Computed values

compound  space group  theory  result
K2CuGaP2  Pmmn  r²SCAN+rVV10  crystallographic density D_x 3.26 g cm⁻³; energy relative to competing phases -1 meV/atom; energy of cohesion 3.19 eV per atom
InCd2AgS4  Pmn2_1  r2SCAN  crystallographic density D_x 4.77 g cm⁻³; energy relative to competing phases 1 meV/atom; energy of cohesion 3.10 eV per atom
NaIrHgH6  F-43m  r2SCAN  crystallographic density D_x 8.16 g cm⁻³; energy of cohesion 2.62 eV per atom
CaBa3F8  Pm-3m  r2SCAN  crystallographic density D_x 4.62 g cm⁻³; energy relative to competing phases 42 meV/atom; energy of cohesion 5.43 eV per atom
CdKI3  R3c  vdW-DF3-opt2  crystallographic density D_x 4.53 g cm⁻³
Zn2Li9P2F7  Imm2  r2SCAN  crystallographic density D_x 2.99 g cm⁻³; energy relative to competing phases 58 meV/atom; energy of cohesion 3.86 eV per atom
RbB2F7  C2  r²SCAN+rVV10  crystallographic density D_x 2.91 g cm⁻³; energy relative to competing phases 8 meV/atom; energy of cohesion 5.13 eV per atom
Cd2Ca3  P4/mbm  r2SCAN  crystallographic density D_x 3.60 g cm⁻³; energy relative to competing phases 13 meV/atom; energy of cohesion 1.98 eV per atom; N(E_F) 0.76 per eV per atom
Pt3Mg2LiSb3  Imm2  r2SCAN  crystallographic density D_x 9.13 g cm⁻³; energy of cohesion 4.04 eV per atom; N(E_F) 0.41 per eV per atom
Cd5HgMg2Li2  Amm2  r2SCAN  crystallographic density D_x 6.92 g cm⁻³; energy of cohesion 1.43 eV per atom; N(E_F) 0.258 per eV per atom
LiMg2Ga2  P4/mbm  r2SCAN  crystallographic density D_x 3.34 g cm⁻³; energy relative to competing phases 80 meV/atom; energy of cohesion 2.29 eV per atom; N(E_F) 0.30 per eV per atom
TlGeBrCl2  Cm  r²SCAN+rVV10  crystallographic density D_x 4.58 g cm⁻³; energy relative to competing phases 47 meV/atom; energy of cohesion 3.04 eV per atom